DFT results

1. Ba2CaRuO6 [Fm-3m], Cd substituting for Ca, 1 in 4: DFT-r2SCAN (remark: not the ground state) lattice parameter a 8.335 angstrom, mean dopant–neighbour distance over the 6 closest atoms 2.243 angstrom, relative change in volume per atom -0.307 %
2. Mg6In8Ga [R-3], neutral In vacancy (next to 1 Ga, 7 In and 5 Mg), 30-atom cell: DFT-PBEsol average outward displacement of the defect's nearest neighbors -0.148 angstrom, largest atomic shift in the host crystal 0.776 angstrom
3. Y2HfN3 [P-3m1], Ta substituting for Hf, 1 in 4: DFT-PBEsol substitution energy 1.7 eV
4. Cd3ZnS3Se [No. 38], gold dopant on a cadmium site (next to 2 S and 2 Se), 1 out of 12: DFT-PBEsol substitution energy 1.9 eV